Calculated properties

With PBEsol, we obtain for GeC (R-3m) (-1.5% biaxial strain in the (10-10) plane) a strain energy of 7.790 meV atom⁻¹ and a mean in-plane stress σ_∥ (positive = tensile) of -6.760 GPa. Calculations on sanmartinite (ZnWO4) (-2% uniaxial strain along [010]) with MACE-MPA-0+D3(BJ) (machine-learned potential) yield a strain energy of 2.125 meV atom⁻¹ and a tension-positive uniaxial stress of -3.066 GPa. Calculations on Sr2SeH2 (I4/mmm) (+4.5% shear strain between [110] and [001]) with PBEsol yield a strain energy of 2.291 meV atom⁻¹ and a shear stress σ_s of 0.852 GPa. Calculations on K3InI4 (I4/mmm) (+3% uniaxial strain along [100], other dimensions held) with PBEsol yield a strain energy of 3.439 meV atom⁻¹ and a tension-positive uniaxial stress of 0.811 GPa. Calculations on ordered KBa0.5Sr0.5I3 (R3) (-1.5% biaxial strain in the (0001) plane, other dimensions held) with r2SCAN yield a strain energy of 2.294 meV atom⁻¹ and a mean in-plane stress σ_∥ (positive = tensile) of -0.499 GPa. Calculations on chalcopyrite AgInTe2 (-2.4% biaxial strain in the (100) plane, other dimensions held) with r²SCAN+SOC yield a strain energy of 11.52 meV atom⁻¹ and a mean in-plane stress σ_∥ (positive = tensile) of -2.384 GPa. With PET-MAD-S 1.6 (machine-learned potential), we obtain for FrCs4HBr4 (I4/m) (+1.5% uniaxial strain along [100]) a strain energy of 0.637 meV atom⁻¹ and a tension-positive uniaxial stress of 0.257 GPa. Calculations on K4IBrCl2F4 (Amm2) (-4.5% biaxial strain in the (001) plane, other dimensions held) with PET-OMAD-S (machine-learned potential) yield a strain energy of 16.70 meV atom⁻¹ and a mean in-plane stress σ_∥ (positive = tensile) of -2.916 GPa. Calculations on Y2In2GaN5 (R-3m) (-2.25% biaxial strain in the (10-10) plane) with r²SCAN+SOC yield a strain energy of 12.97 meV atom⁻¹ and a mean in-plane stress σ_∥ (positive = tensile) of -7.722 GPa. With MEAM (force field), we obtain for 10H-SiC (P3m1) (+1% biaxial strain in the (10-10) plane, other dimensions held) a strain energy of 3.552 meV atom⁻¹ and a mean in-plane stress σ_∥ (positive = tensile) of 5.382 GPa. With r2SCAN, we obtain for scheelite-type CaMoO4 (I41/a) (+0.5% biaxial strain in the (110) plane) a strain energy of 0.292 meV atom⁻¹ and a mean in-plane stress σ_∥ (positive = tensile) of 0.703 GPa. With PET-MAD-S 1.6+D3(BJ) (machine-learned potential), we obtain for In4AlAs4Sb (R3m) (+0.75% shear strain between [1-100] and [11-20]) a strain energy of 0.109 meV atom⁻¹ and a shear stress σ_s of 0.184 GPa. Calculations on InAl5As3P3 (P3m1) (-1% biaxial strain in the (0001) plane) with PET-OMAD-S (machine-learned potential) yield a strain energy of 2.175 meV atom⁻¹ and a mean in-plane stress σ_∥ (positive = tensile) of -1.571 GPa. With WC, we obtain for ordered Ga0.5Al0.5N (Pmmn) (+4.5% shear strain between [010] and [001]) a strain energy of 14.26 meV atom⁻¹ and a shear stress σ_s of 11.38 GPa. With r2SCAN, we obtain for ordered Cs1.5Na0.5Mo0.5W0.5O4 (P3m1) (+1% biaxial strain in the (0001) plane) a strain energy of 0.818 meV atom⁻¹ and a mean in-plane stress σ_∥ (positive = tensile) of 0.627 GPa. Calculations on Ag2CdGeS4 (I-42m) (+1% uniaxial strain along [100]) with PET-OMat-S (machine-learned potential) yield a strain energy of 0.213 meV atom⁻¹ and a tension-positive uniaxial stress of 0.286 GPa. Calculations on MgHg6Te7 (R3m) (+0.8% uniaxial strain along [0001]) with PBEsol yield a strain energy of 0.343 meV atom⁻¹ and a tension-positive uniaxial stress of 0.405 GPa. With r2SCAN, we obtain for Al4NP2Sb (P-4m2) (-1.6% biaxial strain in the (110) plane) a strain energy of 4.946 meV atom⁻¹ and a mean in-plane stress σ_∥ (positive = tensile) of -2.644 GPa. With MACE-MPA-0 (machine-learned potential), we obtain for Sr2Au2ZnSi5 (Amm2) (+1% uniaxial strain along [100], other dimensions held) a strain energy of 0.563 meV atom⁻¹ and a tension-positive uniaxial stress of 0.894 GPa. Calculations on Al2SnSe (I-42d) (+2% biaxial strain in the (110) plane) with PBEsol yield a strain energy of 6.633 meV atom⁻¹ and a mean in-plane stress σ_∥ (positive = tensile) of 1.954 GPa. Calculations on LiSi2P3 (Imm2) (+1.5% shear strain between [001] and [100]) with PBEsol yield a strain energy of 0.391 meV atom⁻¹ and a shear stress σ_s of 0.500 GPa. Calculations on In2Ga2S3Se (R3m) (-1% biaxial strain in the (0001) plane) with r²SCAN+D3(BJ)+SOC yield a strain energy of 1.797 meV atom⁻¹ and a mean in-plane stress σ_∥ (positive = tensile) of -1.177 GPa. With PET-OMAD-S (machine-learned potential), we obtain for cubic Hf3N4 (-1.5% uniaxial strain along [110]) a strain energy of 2.912 meV atom⁻¹ and a tension-positive uniaxial stress of -6.010 GPa. Calculations on ScSbSe (P4/nmm) (+4.5% uniaxial strain along [001]) with LDA (remark: doubtful) yield a strain energy of 15.27 meV atom⁻¹.